Zr2Ti3N5 (space group C2/m) / SevenNet-l3i5 (machine-learned potential) / cell volume per atom 11 A^3/atom
PbGeTi2O6 (space group I4mm) / vdW-DF (remark: doubtful: the cell and its end members may not have kept one structure) / formation energy referenced to the P4mm phases of PbTiO3 and GeTiO3 -18.70 meV per atom